Simulation summary

Q: What does r²SCAN+SOC give for TaNb2Mo3 (P4/mmm)?
A: The electronic DOS in a window of about ±0.4 eV centered on the Fermi energy is 0.712 states/eV per atom.

Task: estimate the DFT (PBEsol) result for Ga substituting for Co (site 1 of 3) in Ru2RhCo3Al6 (P1) (1 in 9).
Answer: electronic DOS in a window of about ±0.4 eV centered on the Fermi energy 0.330 states/eV per atom, total spin moment m_s of the cell 0.006 μ_B, maximum local spin moment 0.093 μ_B and spin polarization near the Fermi level -0.03 %

Q: What does r2SCAN meta-GGA give for a neutral Ni vacancy (site 1 of 3) in Ru2CoNi3Al6 (P3m1) (36-atom cell)?
A: The electronic DOS in a window of about ±0.4 eV centered on the Fermi energy is 0.401 states/eV per atom.

Q: What does MGGAC give for a neutral As-on-Ga antisite (As_Ga) in ordered Ga0.5Al0.5As (Cm) (40 atoms per supercell)?
A: The electronic DOS in a window of about ±0.4 eV centered on the Fermi energy is 0.286 states/eV per atom.

Q: What does rMS-RPBEl give for WVBC (Pm)?
A: The electronic DOS in a window of about ±0.4 eV centered on the Fermi energy is 0.474 states/eV per atom.

Q: What does BEEF-vdW give for a Ti-on-W substitution (Ti_W) (site 2 of 2) in Cr2W3N5 (P-6m2) (1-in-12 replacement)?
A: The electronic DOS in a window of about ±0.4 eV centered on the Fermi energy is 0.720 states/eV per atom.

Task: estimate the r²SCAN+SOC result for a Mg-on-Ag substitution (Mg_Ag) in Zn3Ag2Au6 (C2/m) (1-in-6 replacement).
Answer: electronic DOS in a window of about ±0.4 eV centered on the Fermi energy 0.256 states/eV per atom

Q: What does PBEsol+SOC give for a neutral Al interstitial in MnPt2Al4 (R-3m) (28-atom cell)?
A: The electronic DOS in a window of about ±0.4 eV centered on the Fermi energy is 0.563 states/eV per atom, the total spin moment m_s of the cell is 6.99 μ_B, the maximum local spin moment is 2.408 μ_B and the max. abs. orbital moment on a single atom is 0.043 μ_B.

Task: estimate the r²SCAN+SOC result for a Hf-on-Ta substitution (Hf_Ta) (site 1 of 2) in MoWTa2C4 (P3m1) (1-in-8 replacement).
Answer: electronic DOS in a window of about ±0.4 eV centered on the Fermi energy 0.470 states/eV per atom

Q: What does r2SCAN meta-GGA give for a neutral Pt monovacancy (v_Pt) in PtVS4 (C2/m) (36 atoms per supercell)?
A: The electronic DOS in a window of about ±0.4 eV centered on the Fermi energy is 0.249 states/eV per atom, the spin polarization near the Fermi level is 50.77 %, the total spin moment m_s of the cell is 5.999 μ_B and the maximum local spin moment is 1.497 μ_B.

Q: What does optB86b-vdW give for Fe substituting for Ni (4-fold site) in Ni3S4 (Fd-3m) (8.33% Fe)?
A: The electronic DOS in a window of about ±0.4 eV centered on the Fermi energy is 0.602 states/eV per atom.

Task: estimate the DFT (PBEsol) result for a Co-on-Ni substitution (Co_Ni) in BiNiTe (Pmn2_1) (1-in-8 replacement).
Answer: electronic DOS in a window of about ±0.4 eV centered on the Fermi energy 0.539 states/eV per atom

Q: What does r²SCAN+SOC give for a neutral N monovacancy (V_N) (next to 2 Ru) in RuLa2N3 (Immm) (30 atoms per supercell)?
A: The electronic DOS in a window of about ±0.4 eV centered on the Fermi energy is 0.518 states/eV per atom.

Task: estimate the rev-vdW-DF2 result for a neutral O monovacancy (V_O) (1-fold site) in Re2CoO8 (P-3) (33 atoms per supercell).
Answer: electronic DOS in a window of about ±0.4 eV centered on the Fermi energy 0.385 states/eV per atom, spin polarization near the Fermi level -77.24 %, total spin moment m_s of the cell 8.818 μ_B and maximum local spin moment 2.532 μ_B

Q: What does r²SCAN+rVV10 give for a Pd-on-Co substitution (Pd_Co) (next to 8 Co and 4 Fe) in Ni2Co2Fe (I4mm) (1-in-18 replacement)?
A: The electronic DOS in a window of about ±0.4 eV centered on the Fermi energy is 0.849 states/eV per atom, the spin polarization near the Fermi level is -66.40 %, the total spin moment m_s of the cell is 68.7 μ_B and the maximum local spin moment is 2.963 μ_B.

Q: What does DFT-LDA give for a neutral In-on-Te antisite (In_Te) in indium monotelluride (Fm-3m) (32 atoms per supercell)?
A: The electronic DOS in a window of about ±0.4 eV centered on the Fermi energy is 0.414 states/eV per atom.